First-principles data

When a neutral As vacancy defect in ordered NiP0.5As0.5 (C2/m, #12) (32-atom cell) is calculated with WC, the average DOS within approximately ±0.4 eV of the Fermi level is 0.510 states/eV per atom. We ran PBEsol on In incorporated on the Sn sublattice (10-fold site) in ordered Zr0.5Ti0.5Sn (Pmn21, #31) (1 in 16) and found that its average DOS within approximately ±0.4 eV of the Fermi level is 0.533 states/eV per atom. We ran r2SCAN on a neutral O vacancy defect (next to 1 Ru and 2 W) in WRuO4 (P-421m, #113) (24-atom cell) and found that its average DOS within approximately ±0.4 eV of the Fermi level is 0.205 states/eV per atom. We ran PBE on a neutral Si vacancy defect (site 6 of 7) in VW4Ge3Si7 (Cm, #8) (30-atom cell) and found that its average DOS within approximately ±0.4 eV of the Fermi level is 0.366 states/eV per atom. When VAlO3 (R-3, #148) is calculated with AM05 (remark: doubtful), the average DOS within approximately ±0.4 eV of the Fermi level is 0.390 states/eV per atom and the electron spin polarization in an energy window around EF is 85.52 %. We ran PBEsol on TaNbCN (I-4m2, #119) and found that its average DOS within approximately ±0.4 eV of the Fermi level is 0.394 states/eV per atom. When Nb2WCrN2 (P4mm, #99) is calculated with PW91, the average DOS within approximately ±0.4 eV of the Fermi level is 0.353 states/eV per atom. When a neutral C-on-Al antisite (next to 6 Al and 6 Ti) in TiNbAlC (P-6m2) (under +0.5% of biaxial strain in the (0001) plane, 32-atom cell) is calculated with PBEsol, the average DOS within approximately ±0.4 eV of the Fermi level is 0.372 states/eV per atom. We ran revPBE on N substituting for O (site 2 of 3) in BaSrRu2O6 (Imm2) (8.33% N) and found that its average DOS within approximately ±0.4 eV of the Fermi level is 0.483 states/eV per atom, its electron spin polarization in an energy window around EF is -18.21 %, its total spin magnetic moment of the cell is 4.56 μ_B and its maximum local spin moment is 1.294 μ_B. We ran WC on TiMoN (I-4m2, #119) (under +0.8% of biaxial strain in the (001) plane) and found that its average DOS within approximately ±0.4 eV of the Fermi level is 0.637 states/eV per atom. We ran PBEsol on Li3TlTe3 (Pm-3m, #221) (remark: doubtful) and found that its average DOS within approximately ±0.4 eV of the Fermi level is 0.356 states/eV per atom. We ran PBE on a neutral Mo vacancy defect in IrMoO5 (Amm2, #38) (under +1.2% of biaxial strain in the (001) plane (on the ordered crystal's own axes), 28-atom cell) and found that its average DOS within approximately ±0.4 eV of the Fermi level is 0.477 states/eV per atom. We ran PBEsol on Fe incorporated on the Pt sublattice in PtCuAl3 (P3m1, #156) (under +2% of biaxial strain in the (0001) plane, 1 in 9) and found that its average DOS within approximately ±0.4 eV of the Fermi level is 0.228 states/eV per atom. When Bi incorporated on the Sn sublattice (next to 4 Si) in Sn2Ge3Si7 (P3m1, #156) (1 in 6) is calculated with vdW-DF2, the average DOS within approximately ±0.4 eV of the Fermi level is 0.186 states/eV per atom. We ran LDA on Bi substituting for Nb (site 3 of 3) in Nb5MoN6 (P-6m2) (5% Bi) and found that its average DOS within approximately ±0.4 eV of the Fermi level is 0.302 states/eV per atom. When I substituting for Se (site 4 of 8) in NbW2MoSe8 (P3m1) (1 in 24) is calculated with optB88-vdW, the average DOS within approximately ±0.4 eV of the Fermi level is 0.281 states/eV per atom.